First-principles data

Crystal; Space group; Case; Functional; Remark; Ionization potential (IP) [eV]
CaTl2Br4; C2/m, monoclinic; (100) face, 18.3 Å thick film; HISS; -; 7.11
ordered W0.5Mo0.5Se0.5Te1.5; Pmn2_1, orthorhombic; isolated sheet, layer count 2; MVS; doubtful; 5.39
ZrTeS4; P2/m, monoclinic; isolated sheet, layer count 2; HSE06+D3; -; 6.27
CsCrVCl6; P312, trigonal; (11-20) face, 6.2 Å thick film; DFT-PBEsol; -; 4.96
SrTcO3; C2/m, monoclinic; (100) face, 6.1 Å thick film; DFT-HSE06; -; 3.89
ScAlO3 perovskite; Pnma; (100) surface, 5.2 Å film; r²SCAN+D3(BJ); -; 6.19
Mg3Se2Te; Cc; (010) surface, 6.5 Å film; MGGAC; -; 6.37
BaCrO4; I4_1/amd, tetragonal; (110) face, 5.6 Å thick film; AM05; -; 6.39
SrTiF6; Fm-3m, cubic; (110) face, 9.1 Å thick film; DFT-r2SCAN; -; 8.34
Pb3SnO6; R-3, rhombohedral; (11-20) face, 5.9 Å thick film; DFT-r2SCAN; -; 5.26
CaPbO3; Pnma; (001) surface, 11.3 Å film; HISS; -; 7.21
RbCaCl3; P4/mbm, tetragonal; (101) face, 6.5 Å thick film; DFT-PBEsol; -; 5.91
AgBO2; I-42d, tetragonal; (110) face, 14.8 Å thick film; DFT-PBEsol; -; 5.83
Zr2N2O; C2/m; (010) surface, 8.5 Å film; DFT-HSE06; -; 5.16
pyrite-type MgTe2; Pa-3; (110) surface, 7.4 Å film; DFT-PBEsol; -; 4.76
Bi2S2Se; Immm, orthorhombic; (100) face, 12.2 Å thick film; DFT-PBEsol; -; 5.27
RbKSe5; Cm; (010) surface, 21.0 Å film; DFT-PBEsol; -; 4.43
ordered WS1.5Te0.5; Cm, monoclinic; isolated sheet, 1-layer slab; r²SCAN+D3(BJ); doubtful; 6.00
AgInTe2; Pna2_1, orthorhombic; (010) face, 13.6 Å thick film; DFT-HSE06; -; 5.61
NbSe2Br2; C2/m, monoclinic; isolated sheet, 1-layer slab; rVV10; -; 5.39
MgSi2O5; Cmcm; (001) surface, 4.8 Å film; DFT-r2SCAN; -; 7.38
Ca2MgPAs; Cmc21; (010) surface, 7.9 Å film; r²SCAN+rVV10; -; 3.44
Na2PdH4; I4/mmm, tetragonal; (101) face, 12.3 Å thick film; LAK; -; 5.08
SrGaSiH; P3m1, trigonal; (11-20) face, 4.2 Å thick film; TASK; -; 3.71